Simulation summary

Within r2SCAN, Fe5Co6Ge (No. 71) is found to have a spectral bandwidth of optical hyperbolicity of 0.00 eV, a chroma of 2, a CIELAB lightness of 78.7, a CIELAB a* of 0.00, a CIE 1976 colour parameter b* of 2 and a minimum principal-axis plasma energy ħω_p,min of 4.64 eV.

Zr3CdO (Cmcm) was studied in r2SCAN, where its spectral bandwidth of optical hyperbolicity equals 0.00 eV, its chroma equals 5, its CIELAB lightness equals 79, its CIELAB a* equals -2, its CIE 1976 colour parameter b* equals 4 and its minimum principal-axis plasma energy ħω_p,min equals 1.99 eV.

Mo2C (No. 162) was studied in r2SCAN, where its spectral bandwidth of optical hyperbolicity equals 0.00 eV, its chroma equals 2, its CIELAB lightness equals 79, its CIELAB a* equals 0.00, its CIE 1976 colour parameter b* equals 2 and its minimum principal-axis plasma energy ħω_p,min equals 4.62 eV.

Ca3ZnAl (No. 63) was studied in r2SCAN, where its spectral bandwidth of optical hyperbolicity equals 0.00 eV, its chroma equals 11, its CIELAB lightness equals 80, its CIELAB a* equals 6, its CIE 1976 colour parameter b* equals 9 and its minimum principal-axis plasma energy ħω_p,min equals 3.78 eV.

Ba5In4Bi5 (No. 104) was studied in r²SCAN+rVV10, where its spectral bandwidth of optical hyperbolicity equals 0.00 eV, its chroma equals 2, its CIELAB lightness equals 74, its CIELAB a* equals 1, its CIE 1976 colour parameter b* equals -2 and its minimum principal-axis plasma energy ħω_p,min equals 1.09 eV.

Within r2SCAN, ScTi2N2 (No. 71) is found to have a spectral bandwidth of optical hyperbolicity of 0.00 eV, a chroma of 3, a CIELAB lightness of 72, a CIELAB a* of 1, a CIE 1976 colour parameter b* of -3 and a minimum principal-axis plasma energy ħω_p,min of 3.80 eV.

Within r2SCAN, Hg2GeSiSb4 (No. 82) is found to have a spectral bandwidth of optical hyperbolicity of 0.00 eV, a chroma of 4, a CIELAB lightness of 73, a CIELAB a* of -2, a CIE 1976 colour parameter b* of -3 and a solar absorptance of a flat surface of 53 %.

Within r2SCAN, Pt2Cu3 (No. 166) is found to have a spectral bandwidth of optical hyperbolicity of 0.00 eV, a chroma of 8, a CIELAB lightness of 86, a CIELAB a* of 1, a CIE 1976 colour parameter b* of 8 and a minimum principal-axis plasma energy ħω_p,min of 5.32 eV.